Computed values

r²SCAN+rVV10 predicts that Cs3Pr2HoSe6 (cesium praseodymium holmium selenide) (C2/m) has an energy separation between the two highest valence bands of 0.00 eV.
r²SCAN gives Tm2(CO3)3 (I213) an energy separation between the two highest valence bands of 0.00 eV.
r²SCAN predicts that HfTe3O8 (Ia-3) has an energy separation between the two highest valence bands of 0.00 eV.
r²SCAN predicts that TbPS (Pnma) has an energy separation between the two highest valence bands of 0.00 eV.
r²SCAN predicts that MgZr(BO3)2 (R-3) has an energy separation between the two highest valence bands of 0.17 eV.
r²SCAN predicts that CsLiY2O4 (cesium lithium yttrium oxide) (Cmcm) has an energy separation between the two highest valence bands of 0.00 eV.
r²SCAN+rVV10 gives (H3O)CdCl3 (Pnma) an energy separation between the two highest valence bands of 0.00 eV.
r²SCAN+rVV10 gives RbSeH·H2O (Cmc21) an energy separation between the two highest valence bands of 0.32 eV.
r²SCAN gives Na2CdPdF6 (sodium cadmium palladium fluoride) (P21/c) an energy separation between the two highest valence bands of 0.00 eV.
r²SCAN gives KBaPO4 (Pnma) an energy separation between the two highest valence bands of 0.00 eV.
r²SCAN gives AgIn2F7 (silver indium fluoride) (R-3m) an energy separation between the two highest valence bands of 0.00 eV.
r²SCAN predicts that InHf2(PO4)3 (R-3c) has an energy separation between the two highest valence bands of 0.00 eV.
r²SCAN+rVV10 predicts that Na2AcScTe4 (sodium actinium scandium telluride) (P2/m) has an energy separation between the two highest valence bands of 0.00 eV.
r²SCAN+rVV10 predicts that Sr4PBr5 (C2/m) has an energy separation between the two highest valence bands of 0.28 eV.
r²SCAN gives Bi12RuO20 (bismuth ruthenium oxide) (I23) an energy separation between the two highest valence bands of 0.00 eV.
r²SCAN+rVV10 predicts that CsTb5S8 (cesium terbium sulfide) (C2/m) has an energy separation between the two highest valence bands of 0.00 eV.
r²SCAN+rVV10 predicts that MgAs2Se4 (R-3m) has an energy separation between the two highest valence bands of 0.16 eV.
r²SCAN gives KTl4F5 (potassium thallium fluoride) (I4/m) an energy separation between the two highest valence bands of 0.00 eV.
r²SCAN predicts that Cu2MoO4 (copper molybdenum oxide) (Fd-3m) has an energy separation between the two highest valence bands of 0.00 eV.
r²SCAN+rVV10 predicts that RbLiPbCl4 (rubidium lithium lead chloride) (P21/m) has an energy separation between the two highest valence bands of 0.00 eV.
r²SCAN+rVV10 gives CsNa3Sr4Cl12 (cesium sodium strontium chloride) (Im-3) an energy separation between the two highest valence bands of 0.00 eV.
r²SCAN gives Na8TiP4 (sodium titanium phosphide) (Fd-3m) an energy separation between the two highest valence bands of 0.00 eV.
r²SCAN gives Dy2HgO4 (dysprosium mercury oxide) (C2/m) an energy separation between the two highest valence bands of 0.04 eV.
r²SCAN+rVV10 predicts that HgH2SCl2 (Cmc21) has an energy separation between the two highest valence bands of 0.04 eV.
r²SCAN predicts that LaDy3S6 (lanthanum dysprosium sulfide) (P21/m) has an energy separation between the two highest valence bands of 0.36 eV.
r²SCAN predicts that Li2ZrSe2S (Immm) has an energy separation between the two highest valence bands of 0.09 eV.
r²SCAN predicts that LiYHf2N4 (lithium yttrium hafnium nitride) (Cmcm) has an energy separation between the two highest valence bands of 0.06 eV.
r²SCAN gives InNb3(PO4)6 (R3) an energy separation between the two highest valence bands of 0.00 eV.
r²SCAN predicts that cassiterite (SnO2) has an energy separation between the two highest valence bands of 0.63 eV.
r²SCAN+rVV10 predicts that K2C4O2S2·2H2O (P21/c) has an energy separation between the two highest valence bands of 0.10 eV.
r²SCAN+rVV10 predicts that RbICl4 (I4/mcm) has an energy separation between the two highest valence bands of 0.00 eV.
r²SCAN predicts that RaAuO2 (radium gold oxide) (C2/m) has an energy separation between the two highest valence bands of 0.22 eV.